{"formula": "SrAl4O7 (strontium dialuminate)", "sg": "#15", "case": "-2% strain applied along the [010] axis", "expt.": "unstrained SrAl4O7 (C2/c): refractive index 1.614 (at 589 nm, least principal value)", "xc": "PBEsol", "lowest zone-center optical phonon frequency (negative if imaginary) [cm^-1]": 94.78, "ε∞ (isotropic average)": 2.847, "direction-averaged n(0)": 1.687}
{"formula": "Ba3PtO4", "sg": "#139", "case": "(001) biaxial strain, ε∥ = +1%, ε⊥ = 0", "xc": "LDA", "lowest zone-center optical phonon frequency (negative if imaginary) [cm^-1]": 35.71}
{"formula": "K4AuI2Cl", "sg": "#10", "xc": "PBEsol", "lowest zone-center optical phonon frequency (negative if imaginary) [cm^-1]": 27.63, "ε∞ (isotropic average)": 3.088, "direction-averaged n(0)": 1.757}
{"formula": "rutile-type zirconia", "xc": "MACE-MPA-0 (machine-learned potential)", "lowest zone-center optical phonon frequency (negative if imaginary) [cm^-1]": 112.9}